{"formula": "TiFeIrGa", "sg": "F-43m", "case": "Pd substituting for Ir, 1 in 8", "xc": "r²SCAN", "remark": "doubtful", "total spin moment m_s of the cell [Bohr magnetons]": 1.099, "maximum local spin moment [Bohr magnetons]": 1.112}
{"formula": "Ga2B4As3Sb3", "sg": "P3m1", "case": "neutral As vacancy (next to 1 B), 36-atom cell", "xc": "PBEsol+SOC", "remark": "doubtful", "total spin moment m_s of the cell [Bohr magnetons]": 1}
{"formula": "tetragonal V3Si2", "sg": "P4/mbm, no. 127", "xc": "LDA", "average DOS within approximately ±0.2 eV of the Fermi level [states/eV per atom]": 0.909}
{"formula": "Co2ZrSi2", "sg": "I4/mmm", "case": "Cd substituting for Si, 1 in 10", "xc": "r²SCAN", "a [Å]": 3.758, "c [Å]": 9.694, "⟨d_NN⟩ (dopant site, 5-fold coordination) [Å]": 2.453, "volumetric strain based on volume per atom [%]": 3.067}
{"formula": "hexagonal GaCaAsO", "sg": "P63mc, no. 186", "xc": "HISS", "remark": "doubtful", "effective mass of electrons [mₑ]": 0.27}
{"formula": "cubic AlNiCoFe", "sg": "F-43m, no. 216", "case": "manganese atom occupying a cobalt lattice site (Mn(Co)), 1 of 8 replaced", "xc": "PET-OMat-S (machine-learned potential)", "ΔE_sub [eV]": 0.42}
{"formula": "cubic NbAlO4", "sg": "F-43m, no. 216", "case": "phosphorus atom occupying an oxygen lattice site (P(O)), 1 of 16 replaced", "xc": "HSE06", "remark": "doubtful", "computed widest band gap in the vicinity of the Fermi level [eV]": 2.335}
{"formula": "SrAu2Al2", "sg": "I4/mmm", "case": "(100) surface, 6.5 Å film", "xc": "rev-vdW-DF2", "average DOS within approximately ±0.2 eV of the Fermi level [states/eV per atom]": 0.510}
{"formula": "tetragonal AgSrSi", "sg": "I-4m2, no. 119", "case": "zinc atom occupying a silver lattice site (Zn(Ag)), 1 of 10 replaced", "xc": "r2SCAN+SOC", "remark": "doubtful: it includes the strain energy of another functional's geometry", "ΔE_sub [eV]": -0.24}
{"formula": "cubic CrW3", "sg": "Fm-3m, no. 225", "xc": "SevenNet-l3i5 (machine-learned potential)", "V/N [Å^3/atom]": 15.0}
{"formula": "tetragonal LaMg4Ba3", "sg": "P4/mmm, no. 123", "xc": "r2SCAN+D3(BJ)-ATM", "average DOS within approximately ±0.4 eV of the Fermi level [states/eV per atom]": 0.924}
{"formula": "tetragonal Au2Mg2Ca", "sg": "P4/mmm, no. 123", "case": "neutral calcium vacancy (V(Ca)), 30-site supercell", "xc": "HSE06", "average DOS within approximately ±0.4 eV of the Fermi level [states/eV per atom]": 0.367}